Simulation summary

- Be2H4BNO3F2 (R3), silicon-on-boron substitution, 1 in 4: HSE06+D3 lattice constant a 4.475 Å, lattice constant c 19.37 Å, mean distance from the doped site to its 3 nearest neighbours 1.626 Å, change in volume per atom 2.978 %